Computed values

Task: estimate the r²SCAN result for monoclinic FeSc3Si3 (20-1) (C2/m, #12) (outermost layer Sc, subsurface Sc2Si).
Answer: on-site magnetic moment μ of the outermost Fe atoms 1.73 μB

Q: What does r²SCAN+rVV10 give for rhombohedral Cd5SeS4 (01-120) (R3m, #160) (outermost layer Cd5SeS4, subsurface Cd5SeS4)?
A: The mean surface energy γ is 0.55 J m⁻² and the mean tensile surface stress averaged over in-plane directions is 0.2 N/m.

Task: estimate the r²SCAN+rVV10 result for monoclinic Bi2S3 (100) (C2/m, #12) (outermost layer S, subsurface S and Bi, from the bulk band edges).
Answer: E_vac − E_CBM 5.05 eV

Q: What does r²SCAN+rVV10 with HSE06 band edges give for a Te antisite on the Ge site in rhombohedral MgGeTe2 (R-3m, #166) (remark: further charges may be stable)?
A: The number of unpaired electrons (q = +2) is 0.00, the number of unpaired electrons (q = +1) is 1 and the number of unpaired electrons (q = 0) is 0.00.

Task: estimate the r²SCAN result for fluorite-type Sn2Pt.
Answer: enthalpy of formation -0.44 eV/atom

Task: estimate the r²SCAN with HSE06 band edges result for C replacing N in monoclinic Zn2GeSiN4 (P2_1, #4) (Wyckoff position 2a at (0.44, 0.87, 0.39), chemical potentials set by the host's decomposition phases).
Answer: defect formation energy ΔHD,q (q = +3, EF = EV) 2.12 eV, defect formation energy ΔHD,q (q = +2, EF = EV) 3.12 eV, defect formation energy ΔHD,q (q = +1, EF = EV) 2.27 eV, defect formation energy ΔHD,q (q = 0, EF = EV) 2.71 eV and defect formation energy ΔHD,q (q = -1, EF = EV) 4.51 eV

Task: estimate the r²SCAN result for rhombohedral MgB (10-11) (R-3m, #166) (outermost layer Mg, subsurface B).
Answer: surface energy per unit area 1.57 J m⁻²

Q: What does DD-RSH-CAM give for an O monovacancy in orthorhombic Al2GeO5 (Pnnm, #58) (4g site at (0.07, 0.14, 0)) (remark: further charges may be stable; The perfect crystal gains by a distortion that a defect or a carrier set off in another calculation, so it is probably unstable at 0 K, and these numbers are for the undistorted form)?
A: The transition level (0/+2) above Ev is 4.28 eV and the transition level (0/+2) below Ec is 3.83 eV.